Simulation summary

When CsInS2 (I-4m2) is calculated with LDA, the enthalpy of formation is -1.1 eV per atom.